{"formula": "Ga4O3", "sg": "C2/m, No. 12", "xc": "DFT-r2SCAN", "average volume per atom [A^3/atom]": 13}
{"formula": "Ga2WN4", "sg": "Pmn21", "xc": "DFT-r2SCAN", "average volume per atom [A^3/atom]": 14}
{"formula": "Pd2SnRuTe6", "sg": "Pm", "case": "no spin", "xc": "r2SCAN+rVV10", "average volume per atom [A^3/atom]": 25}
{"formula": "AgRuO(PO4)", "sg": "C2/c", "xc": "HSE06+D3", "average volume per atom [A^3/atom]": 11}